{"compound": "O vacancy holding one H in amorphous In-Zn oxide (In:Zn = 1:5)", "system": "Fermi level at Ec, μ referenced to ½E[O₂] and ½E[H₂]", "method": "HSE06 (relaxed in HSE06)", "remark": "a learned potential made the glass; not checked against measurements", "standard deviation over sites of the formation energy (charge +1) [eV]": 0.34}
{"compound": "amorphous Si3N4 with 4.3 NH2 and 4.3 NH per nm²", "system": "reaction Mo(CO)6 → MoC6O6(NH2)* (in which the surface's Si-N bond parts, with what it took from the surface in brackets) at a full inhibitor layer of hexafluoroacetylacetone (enol) (bound by Hhfac + NH2* → C5HO2F6* + NH3; 1.7 per nm²), less one molecule per cell,, 1.16 nm² cell, gas at 10 Pa", "method": "transition-state theory on HSE06-D3(BJ)//r²SCAN+rVV10", "remark": "not checked against measurements; its edge-sharing tetrahedra may be unusually reactive; one patch of a glass that a learned potential made; the slab has a lower form; with estimated vibrations", "log10 of the net rate per site in s⁻¹, ignoring competing reactions (150 °C)": -11.3, "log10 of the net rate per site in s⁻¹, ignoring competing reactions (250 °C)": -9.6, "log10 of the net rate per site in s⁻¹, ignoring competing reactions (350 °C)": -8.5}
{"compound": "InGaZnO₄ in a low-density amorphous state at 5.53 g/cm³", "system": "O atom (bonded to 2 In, 1 Ga and 1 Zn at 1.88 to 2.26 Å), defect-free, melt-quenched sample 5", "method": "r²SCAN with semicore states", "remark": "such values missed their lab check; a learned potential made the glass; the sign means little, as η is near 1", "quadrupole coupling C_Q of ¹⁷O [MHz]": 2.97}
{"compound": "GaAs", "space_group": "F4̄3m, cubic", "system": "substitutional Ga on the As site at the As-core 30° Shockley partial, Burgers vector 1/6⟨112⟩, line along ⟨110⟩, glide plane (111), core structure: glide set, with its core atoms paired along the line, one defect per 16.0 Å of line", "method": "DFT (r2SCAN)", "remark": "this method missed its lab check in Si", "binding energy to the dislocation (positive if they attract, charge 0) [eV]": 1.25}
{"compound": "the gas-phase reaction Zr(NEt2)4 + H2O → Zr(NEt2)3(OH) + HNEt2", "method": "PBE0-D3(BJ)", "magnitude of the transition state's imaginary frequency [cm-1]": 315, "O-H distance in the transition state (breaking bond) [Å]": 1.085, "Zr-N distance in the transition state (breaking bond) [Å]": 2.264, "N-H distance in the transition state (forming bond) [Å]": 1.472, "Zr-O distance in the transition state (forming bond) [Å]": 2.391}
{"compound": "hydroxylated α-Al₂O₃(0001) with a bridging OH density of 15.3 nm⁻²", "system": "band of the O-H stretch of weakly hydrogen-bonded OH bonded to two Al (mixed with the O-H stretch of hydrogen-bonded OH bonded to two Al; one mode per cell) at the reacting site after the step O-H* + MoF6 → O-MoF5* + HF, supercell cross-section 1.4 nm²", "method": "r²SCAN+rVV10", "remark": "not checked against measurements; the product may have lower forms", "infrared intensity (per cell, field normal to the surface) [km/mol]": 56}
{"compound": "SiBr₂Cl on the Si-terminated C49-TiSi₂(021) surface (a < c < b)", "method": "r²SCAN+rVV10//rev-vdW-DF2", "remark": "the same calculation in rev-vdW-DF2 missed its lab check; some starts fell apart, so it may be short-lived", "formation energy (against HCl(g), SiH4(g), HBr(g) and H2(g)) [eV]": -3.38}
{"compound": "bare (100) face of TiN", "system": "thiophene adsorbed, simulation cell cross-section 1.16 nm²", "method": "transition-state theory on rev-vdW-DF2//r²SCAN+rVV10", "remark": "not checked against measurements", "Arrhenius activation energy of molecular desorption (250 °C) [eV]": 0.86, "log10 of the rate constant of molecular desorption in s⁻¹ (150 °C)": 7.9, "log10 of the rate constant of molecular desorption in s⁻¹ (250 °C)": 9.9, "log10 of the rate constant of molecular desorption in s⁻¹ (350 °C)": 11.2, "log10 of the rate constant of molecular desorption in s⁻¹ (450 °C)": 12.1}
{"compound": "silver replacing ruthenium at a Σ5 (310)[001] symmetrical tilt boundary in CsCl-structured RuAl", "system": "solute coverage 1.18 atoms/nm²", "method": "RPBE", "remark": "not checked against measurements; the solute's site lies off the boundary plane", "segregation energy from the same sort of site in bulk RuAl (negative if bound) (most stable site) [eV]": -0.12}
{"compound": "monoclinic ZrO2", "space_group": "P21/c", "system": "Si on Zr's site next to interstitial O, charge 0", "method": "DFT (r2SCAN)", "remark": "such values missed their lab check", "initial-state O 1s binding-energy shift from the perfect crystal (one atom 0.9 Å from the defect's centre) [eV]": 1.79, "initial-state O 1s binding-energy shift from the perfect crystal (one atom 1.9 Å from the defect's centre) [eV]": 0.29, "initial-state O 1s binding-energy shift from the perfect crystal (one atom 2.0 Å from the defect's centre, the 3rd highest in value of 3 sorts there) [eV]": 0.13, "initial-state O 1s binding-energy shift from the perfect crystal (one atom 2.0 Å from the defect's centre, the 2nd highest in value of 3 sorts there) [eV]": 0.23, "initial-state O 1s binding-energy shift from the perfect crystal (one atom 2.0 Å from the defect's centre, the highest in value of 3 sorts there) [eV]": 2.07, "initial-state O 1s binding-energy shift from the perfect crystal (one atom 2.6 Å from the defect's centre) [eV]": 0.44}
{"compound": "C₂H₄* → CH₂CH* + H* on Mo(110) precovered with 8.0 O/nm²", "system": "cell cross-section 1.12 nm^2", "method": "harmonic transition-state theory on optB88-vdW//rev-vdW-DF2", "remark": "the same calculation in rev-vdW-DF2 missed its lab check on clean surfaces' barriers; the layer rearranges into a higher form than its reference, and a lower one may exist", "log10 of the forward rate constant in s⁻¹ (200 °C)": 5.8, "log10 of the forward rate constant in s⁻¹ (300 °C)": 7.1, "log10 of the forward rate constant in s⁻¹ (400 °C)": 8.0, "log10 of the backward rate constant in s⁻¹ (300 °C, per site at unit coverages)": 7.7}
{"compound": "reaction SiI* + H* → HI* + Si* on Si-terminated TiSi(210) (axes b < c < a)", "method": "optB88-vdW//rev-vdW-DF2", "remark": "the same calculation in rev-vdW-DF2 missed its lab check; the saddle is only one stage's, and another may be higher; DFT didn't follow the whole path", "activation barrier from the separately adsorbed reactants [eV]": 1.72}
{"compound": "reaction SiN(CH3)2* → N(CH3)2* + Si* on Si-terminated ZrSi2(021) (axes c < a < b)", "method": "optB88-vdW//rev-vdW-DF2", "remark": "not checked against measurements", "reaction energy (each species adsorbed separately) [eV]": -0.42}
{"compound": "an isolated pair of neutral Cr and Mo atoms", "system": "lowest electronic state found, positive if the Mo end is positive", "method": "scalar-relativistic r²SCAN", "dipole moment (1.2 Å apart) [D]": -0.46, "dipole moment (1.3 Å apart) [D]": -0.22, "dipole moment (1.4 Å apart) [D]": -0.10, "dipole moment (1.5 Å apart) [D]": 0.01, "dipole moment (1.6 Å apart) [D]": 0.04, "dipole moment (1.8 Å apart) [D]": -0.03}
{"compound": "elementary step CH₃F* → CH₃* + F* at the Al/Ni-terminated (110) surface of NiAl", "method": "RPBE//rev-vdW-DF2", "energy of the transition state relative to the gas-phase reactant [eV]": 0.86}
{"compound": "rutile TiO2 with 1 Be for Ti and 2 interstitial H in 16 formula units", "system": "lowest arrangement found, stress-free, space group P1, the ideal rutile cell's axes a ≤ b", "method": "PBEsol on r²SCAN+rVV10 geometries", "remark": "this method missed its lab check; the rutile cell is partly reconstructed; the rutile cell can't hold a distortion that may lower it", "optical permittivity along a": 6.63, "optical permittivity along b": 6.72, "optical permittivity along c": 7.82}